Computed values

Within PET-MAD-S 1.6 (machine-learned potential), ZrMoN2 [P-6m2] (+1.5% biaxial strain in the (0001) plane, other dimensions held) is found to have an energy relative to the unstrained cell of 8.787 meV/atom and a mean in-plane stress, positive in tension of 8.331 GPa.
O6Ru2SnSr [Fm-3m] was studied in DFT (PBEsol), where its net moment equals 0.31 μB/atom.
Ga3N8V3 [Pm] (uniaxial strain ∥ [001]: +1.5%) was studied in DFT (PBEsol), where its volume equals 12.5 Å³/atom.
Within PET-OMAD-S (machine-learned potential), As2Ga3P [Imm2] (at the lattice parameters of In3PAs2) is found to have a lowest optical phonon at the zone centre (negative if imaginary) of 83.27 cm⁻¹.
HfTiZr2O8 [I-42m] (+2.25% biaxial strain in the (001) plane) was studied in r2SCAN meta-GGA, where its volume equals 11.4 Å³/atom.
N4NbO4Ta3 [Cm] (-2% biaxial strain parallel to (100)) was studied in DFT (PBEsol), where its theoretical smallest direct gap equals 2.146 eV.
Within PBE+D3(BJ), MgLi3 [P63/mmc] is found to have a volume of 18.6 Å³/atom.
A nanosheet of MoTe4W was studied in r2SCAN meta-GGA, where its density of states at the Fermi level equals 0.119 states/eV per atom.
CdSb2Zr [P3m1] was studied in MACE-MPA-0 (machine-learned potential), where its energy of formation equals -0.09 eV/atom.
BST50 (BaSrTi2O6) [Pm] (-0.8% biaxial strain parallel to (100)) was studied in rigid-ion Morse (force field) (remark: doubtful), where its volume equals 12.4 Å³/atom.
Within MACE-MPA-0 (machine-learned potential), a nanosheet of SSb2SeTe (isotropic in-plane strain of +3%) is found to have an energy relative to the unstrained cell of 10.69 meV/atom and a mean in-plane stress, positive in tension of 1.834 N/m.
CoPd [P4/mmm] was studied in DFT (PBE), where its density equals 10.28 g/cm³, its mean distance to the nearest neighbour equals 2.658 Å, its lattice constant a equals 2.672 Å, its lattice constant c equals 3.740 Å and its mean distance from the Co site to its 12 nearest neighbours equals 2.663 Å.